DFT results

Within r2SCAN, NiCu (I4₁/amd) is found to have a worst-axis ρ_0λ of 9.61 ×10⁻¹⁶ Ω m² and a spin polarisation of the current of 65 %.